Calculations on LiCdSb (P6₃mc, no. 186) with DFT (r2SCAN) yield a ρ_calc of 5.440 g cm⁻³, an avg. NN distance rNN of 2.878 Å, an a-axis lattice constant of 4.681 Å, a cell parameter along the c axis of 7.757 Å and an average of the 7 shortest interatomic distances from the Cd site of 3.058 Å.

Calculations on K₂LiScI₂Br₄ (I4/m, no. 87) with DFT (r2SCAN) yield a ρ_calc of 3.632 g cm⁻³, an avg. NN distance rNN of 2.886 Å, an a-axis lattice constant of 7.352 Å, a cell parameter along the c axis of 11.90 Å, an average bond length from Br to its 2 closest atoms of 2.687 Å and an average bond length from I to its 2 closest atoms of 2.975 Å.

With DFT (r2SCAN), we obtain for CsLuTeSe (R3m, no. 160) a ρ_calc of 6.161 g cm⁻³, an avg. NN distance rNN of 3.096 Å, an a-axis lattice constant of 4.296 Å, a cell parameter along the c axis of 26.03 Å and an average of the 6 shortest interatomic distances from the Lu site of 2.953 Å.

Calculations on Ba₃Al₄O₉ (R3̄m, no. 166) with DFT (r2SCAN) yield a ρ_calc of 5.825 g cm⁻³, an avg. NN distance rNN of 2.073 Å, an a-axis lattice constant of 5.457 Å, a cell parameter along the c axis of 22.01 Å and an average of the 6 shortest interatomic distances from the Al site of 1.984 Å.

With DFT (r2SCAN), we obtain for Ca₂Mg₄PdPt₃ (Amm2, no. 38) a ρ_calc of 7.027 g cm⁻³, an avg. NN distance rNN of 2.745 Å, an a-axis lattice constant of 5.887 Å, a lattice parameter b of 5.889 Å, a cell parameter along the c axis of 11.85 Å and an average bond length from Pt to its 5 closest atoms of 2.648 Å.

Calculations on ScPdCoGa (F4̄3m, no. 216) with DFT (r2SCAN) (remark: not the ground state) yield a ρ_calc of 7.841 g cm⁻³, an avg. NN distance rNN of 2.681 Å, an a-axis lattice constant of 6.190 Å and an average of the 8 shortest interatomic distances from the Pd site of 2.681 Å.

Calculations on V₄FeW₃ (Im3̄m, no. 229) with DFT (r2SCAN) yield a ρ_calc of 12.22 g cm⁻³, an avg. NN distance rNN of 2.615 Å, an a-axis lattice constant of 6.040 Å, an average bond length from W to its 8 closest atoms of 2.615 Å and an average bond length from Fe to its 8 closest atoms of 2.615 Å.

Calculations on PdGa₂S₄ (C2/m, no. 12) with rVV10 yield a ρ_calc of 4.168 g cm⁻³, an avg. NN distance rNN of 2.353 Å, an a-axis lattice constant of 6.509 Å, a lattice parameter b of 3.752 Å, a cell parameter along the c axis of 12.21 Å and an interaxial angle β in the conventional cell of 90.21 °.